| crystal | symmetry | method | remark | magnetic moment per atom [μ_B/atom] |
|---|---|---|---|---|
| Pb₂FeBiO₆ | No. 12 | DFT (LDA) | not the ground state | 0.29 |